Simulation summary

When Ba$_2$TiSnO$_6$ (Fm-3m) is calculated with DFT (PBE), the conduction-band effective mass is 0.47 m0.